Calculated properties

Calculations on gaseous MgCp2(NH3) (name: amminebis(cyclopentadienyl)magnesium) with binary-encounter-Bethe (BEB) theory on G0W0 levels//ωB97X-D3(BJ) (remark: not checked against measurements) yield an electron-impact ionization rate constant (Maxwellian EEDF, T$_e$ = 2 eV) of 2.1e-15 m³/s, an electron-impact ionization rate constant (Maxwellian EEDF, T$_e$ = 3 eV) of 1.2e-14 m³/s, an electron-impact ionization rate constant (Maxwellian EEDF, T$_e$ = 5 eV) of 5.8e-14 m³/s and an electron-impact ionization rate constant (Maxwellian EEDF, T$_e$ = 10 eV) of 2.5e-13 m³/s.